formula & system & functional & remark & atomic spin population (Voronoi partitioning) [electrons] \\
\hline
3C-carborundum & Co$_\text{Si}$, 3C polytype, charge 0, spin 1/2, about Cs symmetry, nucleus: Si with 4 C at 1.88 to 1.90 Å, 3.08 Å from the atom with the most spin, mean of 2 alike, the lower in isotropic coupling's size of 2 such & PBEsol on HSE06 geometries & another electronic state than HSE06's & 0.004 \\
ferroelectric orthorhombic hafnium(IV) oxide & Ti$_\text{Hf}$, charge -2, spin 1, about C1 symmetry, nucleus: Hf with 7 O at 2.06 to 2.28 Å, 3.51 Å from the atom with the most spin & r2SCAN on HSE06 geometries & the electron may be partly the host's own & 0.005 \\
gallium monoarsenide & N$_\text{As}$–Se$_\text{As}$ pair, charge 0, spin 1/2, about Cs symmetry, nucleus: Ga with 1 N at 2.04 Å, 2 As at 2.50 Å and 1 Se at 2.70 Å, with the most spin & r2SCAN on HSE06 geometries & this charge is never the stable one; the cell is far too small for this state & 0.086 \\
hexagonal lanthanum sesquioxide & Ge$_\text{La}$–Y$_\text{La}$ pair, charge 0, spin 1/2, about Cs symmetry, nucleus: La with 7 O at 2.34 to 2.70 Å, 3.45 Å from the atom with the most spin, mean of 2 alike & PBEsol on HSE06 geometries & this charge is never the stable one & 0.008 \\